Computed values

Ni2Se3S, neutral Se-on-Ni antisite (next to 2 S and 4 Se) in a sheet, 36-atom cell by HSE06 => calculated largest E<sub>g</sub> near the Fermi energy 0.577 eV, calculated ε(lowest unoccupied) − ε(highest occupied) 0.577 eV
TaMnCo<sub>2</sub> (Fm-3m, cubic), (110) surface, t<sub>film</sub> = 4.2 Å by HISS => net magnetic moment μ 1.50 μB per atom
HfTi<sub>2</sub>Fe<sub>3</sub>IrRh<sub>2</sub>Ga<sub>3</sub> (Cm, monoclinic) by HISS => calculated energy gap 1.38 eV
ZrSi<sub>2</sub> (C2/c, monoclinic), lead-on-silicon substitution (next to 4 Si and 4 Zr), 1 in every 20 substituted by HSE06 => N(E) within ~0.4 eV of E<sub>F</sub> 0.229 states/eV per atom
CaY<sub>2</sub>AlO (P4/mmm, tetragonal) by HSE06 => bulk elastic modulus 77 GPa
HfIrCuAl (F-43m), (110) surface, 8.8 Å film by PET-OMAD-S (machine-learned potential) => surface energy per unit area 1.69 J/m²
Ca3Zn2As4 (C2/m), Ga substituting for Zn, 1 in 8 by PET-OMat-S (machine-learned potential) => energy of substitution 0.22 eV
La<sub>3</sub>PdPtGe<sub>4</sub> (Cm, monoclinic) by PET-MAD-S 1.6 (machine-learned potential) => transverse acoustic velocity v<sub>T</sub> in polycrystalline form 2.127 km/s, Debye temperature from elastic constants 248.4 K
Sc2BiSbTe6 (Cm), sheet, 2 layers by TASK (remark: doubtful) => E<sub>vac</sub> − E<sub>VBM</sub> 5.31 eV
Fe<sub>7</sub>Ga<sub>3</sub> (C2/m, monoclinic), (110) surface, t<sub>film</sub> = 10.5 Å by r2SCAN+rVV10 (remark: doubtful) => spin polarization P close to the Fermi level -34.99 %
BaTi2AlO6 (Cm), neutral F interstitial, 30-atom cell by r²SCAN => max. displacement of host atoms 0.267 Å
SrAl2As2 (P63/mmc), (11-20) surface, 4.0 Å film by HSE06 => E<sub>vac</sub> − E<sub>VBM</sub> 3.81 eV